First-principles data

transition-state theory on r²SCAN+rVV10 (no better than guessing on published processes) gives the initial uptake of dimethylbis(methylcyclopentadienyl)hafnium with no inhibitor on bare Cu(111) surface relative to amorphous Ta₂O₅ with 4.7 OH nm⁻² (precursor at 10 Pa) (remark: this method missed its lab check on sticking probabilities; first steps on ideal surfaces, not a film's selectivity; one patch of a glass that a learned potential made; the limits are for a further step that takes 1 s or no time; the slab has a lower form; this approach missed its lab check on selectivity; uptake on Cu(111) may be too high; uptake on Ta2O5 may be too high) a lower limit of log_10[R_uptake(Cu(111))/R_uptake(Ta₂O₅)] at 150 °C of -4.6, a lower limit of log_10[R_uptake(Cu(111))/R_uptake(Ta₂O₅)] at 250 °C of -4.6, a lower limit of log_10[R_uptake(Cu(111))/R_uptake(Ta₂O₅)] at 350 °C of -4.5, an upper limit of log10 of the uptake rate on Cu(111) over that on Ta₂O₅ at 150 °C of 0.0, an upper limit of log10 of the uptake rate on Cu(111) over that on Ta₂O₅ at 250 °C of -2.1 and an upper limit of log10 of the uptake rate on Cu(111) over that on Ta₂O₅ at 350 °C of -2.8.